- Co in Fm-3m, No. 225, C interstitial migration, FM state, at the energy maximum along the 3D migration path, C 6-fold coordinated to Co: RPBE shortest carbon-cobalt distance 1.72 Å, distance from C to the nearest ideal Co lattice site 1.26 Å, C jump distance 2.51 Å